Simulation summary

| Crystal | Case | Method | Remark | Result |
|---|---|---|---|---|
| Y- and W-codoped o-ZrO2 (Pca2₁), Y at 12.5% and W at 6.25% of the cation sublattice | σ = 0, Zr26Y4W2O64 SQS (one configuration), monodomain, direction 1 = longest axis, direction 3 = +P defined from the fluorite structure | DFT-LDA | not checked against measurements | e33 -1.95 C/m²; e31 -1.51 C/m²; e32 -1.78 C/m²; e15 -0.19 C/m²; e24 0.77 C/m² |
| polar Pca2₁ Hf0.5Zr0.5O2 containing Be on 9.38% of cation sites together with compensating O-site vacancies on 4.69% of O sites | σ = 0, Zr15Hf14Be3O61 SQS (one configuration), monodomain, direction 1 = longest axis, direction 3 = +P defined from the fluorite structure | DFT (PBEsol) | not checked against measurements | e33 -0.66 C/m²; e31 -0.91 C/m²; e32 -0.88 C/m²; e15 -0.05 C/m²; e24 0.46 C/m² |
| wurtzite GaN doped with 8.33% In on the cation sites | (0001) monodomain film, in-plane biaxial strain +1%, a single quasi-random Ga44In4N48 configuration | DFT-LDA | not checked against measurements | e33 0.97 C/m²; e31 -0.39 C/m²; e15 -0.28 C/m²; e31,f -0.64 C/m² |
| Gd- and Nb-codoped o-ZrO2 (Pca2₁), Gd at 12.5% and Nb at 12.5% of the cation sublattice | σ = 0, Zr24Gd4Nb4O64 SQS (one configuration), monodomain, direction 1 = longest axis, direction 3 = +P defined from the fluorite structure | DFT (PBEsol) | not checked against measurements | e33 -2.11 C/m²; e31 -2.25 C/m²; e32 -2.12 C/m²; e15 -0.34 C/m²; e24 0.91 C/m² |
| wurtzite AlN doped with 33.3% Ga on the cation sites | 0 GPa, Al32Ga16N48 quasirandom supercell, single configuration, one polar domain | r²SCAN+rVV10 | not checked against measurements | e33 1.20 C/m²; e31 -0.54 C/m²; e15 -0.33 C/m²; e31,f -0.84 C/m² |
| hexagonal wurtzite Al0.83Sc0.17N with compensating cation and N vacancies at sublattice site fractions of 4.17% and 4.17% respectively | 0 GPa, Al38Sc8N46 quasirandom supercell, single configuration, one polar domain | DFT (PBEsol) | - | e33 2.29 C/m²; e31 -0.77 C/m²; e15 -0.27 C/m²; e31,f -2.07 C/m² |
| polar o-ZrO2 (Pca21) with 12.5% Y on the cation sublattice in adjacent-site clusters and 3.12% compensating vacancies on the O sublattice | 0 GPa, relaxed Zr28Y4O62 supercell, single domain, 1-axis on the long axis, 3-axis on the polarization vector as defined from cubic fluorite | DFT (PBEsol) | not checked against measurements; the polar phase is strongly distorted | e33 -0.14 C/m²; e31 -0.17 C/m²; e32 -0.88 C/m²; e15 0.20 C/m²; e24 0.88 C/m² |
| polar orthorhombic (space group No. 29) Hf0.5Zr0.5O2 with Ge on 6.25% of cation sites and uncompensated V_O on 3.12% of the O sublattice | σ = 0, Hf15Zr15Ge2O62 SQS (one configuration), monodomain, direction 1 = longest axis, direction 3 = +P defined from the fluorite structure | DFT (PBEsol) | not checked against measurements; functionals disagree widely | e33 -1.61 C/m² |
| polar orthorhombic (Pca21) HfO2 with Si on 3.12% of the cation sites | stress-free, one quasi-random Hf31SiO64 cell, single domain, axis 1 the long one and 3 along the polarization as counted from fluorite | HSE06 hybrid DFT | not checked against measurements | e33 -1.52 C/m²; e31 -2.34 C/m²; e32 -1.45 C/m²; e15 -0.54 C/m²; e24 0.69 C/m² |
| polar o-phase of ZrO2 (Pca2₁) | stress-free, single domain, axis 1 the long one and 3 along the polarization as counted from fluorite | DFT-LDA | not checked against measurements | e33 -1.78 C/m²; e31 -1.21 C/m²; e32 -1.72 C/m²; e15 -0.19 C/m²; e24 0.77 C/m² |
| polar orthorhombic (Pca21) HfO2 with uncompensated vacancies on 1.56% of the O sites | (001) film at -2% biaxial strain, Hf32O63 cell, single domain, axis 1 the long one and 3 along the polarization as counted from fluorite | DFT (PBEsol) | not checked against measurements | e33 -0.90 C/m²; e31 -0.86 C/m²; e32 -1.42 C/m²; e15 -0.03 C/m²; e24 0.82 C/m² |
| wurtzite AlN doped with 41.7% Lu on the cation sites | 0 GPa, Al28Lu20N48 quasirandom supercell, single configuration, one polar domain | DFT (PBEsol) | not checked against measurements | e33 2.38 C/m²; e31 -0.73 C/m²; e15 -0.29 C/m²; e31,f -2.40 C/m² |
| polar Pca2₁ ZrO2 containing Er on 6.25% of cation sites together with compensating O-site vacancies on 1.56% of O sites | (001) film, 0% biaxial strain, Zr30Er2O63 SQS cell, single domain, axis 1 = long axis, axis 3 ∥ P (fluorite reference) | DFT (PBEsol) | not checked against measurements | e33 -1.37 C/m²; e31 -1.14 C/m²; e32 -1.63 C/m²; e15 -0.18 C/m²; e24 0.75 C/m² |
| Ce-alloyed polar Pca2₁ HfO2 with Ce on 6.25% of cation sites | (001) film, +1% biaxial strain, Hf30Ce2O64 SQS cell, single domain, axis 1 = long axis, axis 3 ∥ P (fluorite reference) | r²SCAN+rVV10 | not checked against measurements | e33 -1.78 C/m²; e31 -2.09 C/m²; e32 -1.57 C/m²; e15 -0.34 C/m²; e24 0.55 C/m² |
| polar Pca2₁ Hf0.5Zr0.5O2 containing Sc on 6.25% of cation sites together with compensating O-site vacancies on 1.56% of O sites | σ = 0, Hf15Zr15Sc2O63 SQS (one configuration), monodomain, direction 1 = longest axis, direction 3 = +P defined from the fluorite structure | DFT (PBEsol) | not checked against measurements | e33 -1.26 C/m²; e31 -1.29 C/m²; e32 -1.45 C/m²; e15 -0.20 C/m²; e24 0.70 C/m² |
| wurtzite GaN alloyed with Ca and Sn at 25% and 25% of the cation sites, respectively | 0 GPa, Ga24Ca12Sn12N48 quasirandom supercell, single configuration, one polar domain | HSE06 hybrid DFT | not checked against measurements | e33 1.19 C/m²; e31 -0.47 C/m²; e15 -0.30 C/m²; e31,f -0.98 C/m² |